DFT results

According to SG4, hexagonal B₂CaPt₆ (space group P6/mmm) (remark: doubtful: it includes the strain energy of another functional's geometry) has a heat of formation of -0.51 eV per atom.
At the r2SCAN level, orthorhombic CoGe₂La (space group Cmcm) shows a heat of formation of -0.66 eV per atom.
At the PBEsol level, tetragonal F₂Li₅NaTe₂ (space group I4/mmm) shows a heat of formation of -1.71 eV per atom.
At the SCAN level, orthorhombic HfNi₂Si₄Ti₃ (space group Amm2) (remark: doubtful: it includes the strain energy of another functional's geometry) shows a heat of formation of -0.77 eV per atom.